formula, space group, case, theory, DOS within ~0.4 eV of EF [states/eV per atom], spin polarization around the Fermi energy [%], max. atomic spin moment ms [μ_B], total energy with respect to the ferromagnetically initialised solution [meV per Co atom]
Nb2CoAl4, Cm, "AFM, alternating (110) planes", DFT (PBEsol), 0.604, -3.71, 0.385, 0.82